With HSE06, we obtain for the Sn_Mo defect in 2H-MoSe2 a distance from the Sn atom to its nearest neighbour, Se (charge -2) of 2.62 Å and a displacement of the Sn atom from the lattice site (charge -2) of 0.07 Å.
Calculations on the Sn_Zn defect in zinc-blende ZnSe in F-43m with HSE06 yield a distance from the Sn atom to its nearest neighbour, Se (charge +1) of 2.66 Å, a displacement of the Sn atom from the lattice site (charge +1) of 0.05 Å, a distance from the Sn atom to its nearest neighbour, Se (charge 0) of 2.71 Å and a displacement of the Sn atom from the lattice site (charge 0) of 0.72 Å.